First-principles data

Task: estimate the r²SCAN+rVV10 result for Pca2₁ ZrO2 ((101) layer biaxially strained by 0%).
Answer: mean Born charge of zirconium 5.38 e and mean Born charge of oxygen -2.69 e

Task: estimate the r²SCAN+rVV10 result for HfO2 in the P21/c phase with Zr/(total cations) = 75% and the dopants filling adjacent cation sheets one at a time perpendicular to the polar cell's a axis (no applied stress or strain, modeled with a Zr24Hf8O64 cell).
Answer: mean Born charge of zirconium 5.29 e, mean Born charge of hafnium 5.19 e and mean Born charge of oxygen -2.63 e

Task: estimate the r²SCAN+rVV10 result for ferroelectric Pca21-phase ZrO2 with uncompensated V_O (3.12% of O sites) (film orientation: (111), biaxial strain: 0%, cell: Zr32O62).
Answer: mean Born charge of zirconium 5.29 e and mean Born charge of oxygen -2.73 e

Q: What does r²SCAN+rVV10 give for polar orthorhombic (Pca21) ZrO2 with uncompensated vacancies on 1.56% of the O sites ((001) film at -2% biaxial strain, Zr32O63 cell)?
A: The mean Born charge of zirconium is 5.34 e and the mean Born charge of oxygen is -2.71 e.

Q: What does r²SCAN+rVV10 give for anion-doped polar o-ZrO2 with 3.12% of the anion sites occupied by N and 1.56% of the O sites vacant as charge compensation (film orientation: (001), biaxial strain: 0%, cell: Zr32O61N2)?
A: The mean Born charge of zirconium is 5.33 e, the mean Born charge of oxygen is -2.69 e and the mean Born charge of nitrogen is -3.19 e.